First-principles data

formula	space group	system	functional	remark	result	expt.
ordered GeAs₀.₂₅P₀.₇₅	I4mm	at a pressure of 9 GPa	r²SCAN	-	change in volume -8.717 %	-
GaAl₂Co₂Ir	I4/mmm	-	HSE06	-	magnetic moment 0.2 μB/atom	-
Ge3N4	P31c	+3.6% biaxial strain in the (11-20) plane	PET-OMat-S (machine-learned potential)	-	energy relative to the unstrained cell 32.32 meV/atom; mean in-plane stress, positive in tension 10.88 GPa	-
ScBiSb2Se2Te4	Pm	+0.5% biaxial strain in the (010) plane	r2SCAN+D3(BJ)	-	lowest optical phonon at the zone centre (negative if imaginary) 38.69 cm⁻¹	-
FeCsF₆	R3̄m	-	B1WC	-	magnetic moment 0.4 μB/atom	-
BiYO₂I₂	P4mm	+2% equibiaxial strain in (001)	G0W0+BSE	-	refractive index at 589 nm with excitons 2.551	-
InB₃P₂As₂	P3m1	-	LDA	-	formation energy -0.1 eV/atom	-
GaZr₂C	R3̄m	-	PBEsol	-	bulk modulus 136 GPa	-
RhTi	Cmmm	-	HSE06	doubtful: it includes the strain energy of another functional's geometry	formation energy -0.9 eV/atom	RhTi (phase not stated): formation enthalpy = -143 kJ/mol, or -0.741 eV/atom (calorimetry at 1400 K, high-temperature mixing calorimetry)
AlCsSi	P6̄m2	-	HSE06	-	formation energy 0.0 eV/atom	-
Zr2PdSi2	P4/mbm	-	PBEsol	-	volume 17 Å³/atom	-
ScTaO₄ (scandium orthotantalate)	C2/m	-	r2SCAN+D3(BJ)	-	theoretical smallest direct gap 4.692 eV	-
Mg₆TeS₅	Cm	-	rVV10	-	density 2.341 g/cm³; mean distance to the nearest neighbour 2.469 Å; lattice constant a 7.371 Å; lattice constant b 12.70 Å; lattice constant c 7.057 Å; β of the conventional cell 111.3 °	-
TiAl	P63/mmc	-	MS-B86bl	-	theoretical band gap 0.0 eV	TiAl (phase not stated): band gap = 0 eV (metallic, no gap)
ordered VSi₀.₇₅Ge₀.₂₅	R3	-	PBEsol	-	formation energy -0.5 eV/atom	-
Mg₃Ca₅Si₄	P4̄3m	-	PBEsol	-	shear modulus (Hill average) 27.05 GPa; Young's modulus (Hill average) 67.18 GPa; highest zone-centre vibration of the computed cell 287.2 cm⁻¹; energy of mixing from Mg2Si and Ca2Si in the Fm-3m structure -14.72 meV/atom; Poisson's ratio (Hill average) 0.242; longitudinal speed of sound in a polycrystal 6.241 km/s	-
Rb2AgBi	Cmcm	-	r²SCAN	-	volume 40 Å³/atom	-
Al₃In₄Sb₆As	R3m	-	PBEsol+D3(BJ)	doubtful: it includes the strain energy of another functional's geometry	formation energy 0.0 eV/atom	-
AlMo₄MgC₂	P6̄m2	-	PBEsol	-	lowest optical phonon at the zone centre (negative if imaginary) 72.78 cm⁻¹; resistivity from phonons at 300 K (in the basal plane) 14.33 μΩ cm; resistivity from phonons at 300 K (along c) 45.61 μΩ cm; electron-phonon coupling constant λ 0.336; electrons' mean free path at 300 K 6.727 nm	-
Cd₂Mg₂SeTe₃	Amm2	-	WC	doubtful: it includes the strain energy of another functional's geometry	formation energy -0.7 eV/atom	-
BiCuRb₂	Cmcm	-	HSE06	-	theoretical smallest direct gap 1.216 eV	-
CoSrF₆	R3̄m	ε_[11̄00] = +2.25%, uniaxial	PBEsol	-	density of states within about 0.2 eV of the Fermi level 0.780 states/eV per atom; spin polarisation near the Fermi level -99.97 %; largest spin moment on one atom 0.736 μB	-
PtZrVS₆	P3m1	-	rVV10	-	volume 20 Å³/atom	-
Al₄SiC₄	P6₃mc	ε_[112̄0] = +2.25%, uniaxial	LDA	-	energy relative to the unstrained cell 5.573 meV/atom; uniaxial stress, positive in tension 7.229 GPa	-